Calculated properties

- tetragonal Co1 Ga4 Lu1 Zn1 [P4/mmm, #123]: r2SCAN formation energy with respect to competing phases 2 meV per atom, total density of states (TDOS) at EF 0.33 per eV per atom
- triclinic Ca2 Hf3 O13 Ta2 [P1, #1]: r2SCAN formation energy with respect to competing phases 55 meV per atom, E_coh 7.29 eV atom⁻¹
- Na5LiBi3 [C2]: r2SCAN formation energy with respect to competing phases 11 meV per atom
- ThO(CN2) [P21/m]: r2SCAN formation energy with respect to competing phases 27 meV per atom
- triclinic Fe1 Mn2 Mo1 O6 [P1, #1]: r2SCAN+U formation energy with respect to competing phases 72 meV per atom
- hexagonal Ag2 Cs1 Na1 Te2 [P-6m2, #187]: r2SCAN+rVV10 formation energy with respect to competing phases 45 meV per atom
- tetragonal lead bismuth oxyiodide [P4/mmm, #123]: HSE06 formation energy with respect to competing phases 23 meV per atom
- hexagonal Al1 Sc2 [P6_3/mmc, #194]: r2SCAN formation energy with respect to competing phases -19 meV per atom, total density of states (TDOS) at EF 0.91 per eV per atom